First-principles data

Crystal  Symmetry  Method  Electron mass (along a) [m_e]  Electron mass (along b) [m_e]  Electron mass (normal to the ab plane) [m_e]
Rb3PrNd2S6  C2/m  r2SCAN+rVV10  0.51  0.51  0.71